Simulation summary

orthorhombic dibarium silicate | HSE06 hybrid DFT | calculated least direct gap 6.42 eV | calculated band gap with spin-orbit coupling 6.42 eV